Calculated properties

Compound  Method  Shortest interatomic distance across the interface [Å]  Potential step due to the interface dipole [eV]
orthorhombic PdGe (011) on an orthorhombic Sr2PdO3 (001) substrate  r2SCAN+rVV10  1.87  2.37
rhombohedral PtTe (0001) on a tetragonal HgCdTe2 (001) [zincblende (100)] substrate  r2SCAN+rVV10  3.19  -0.10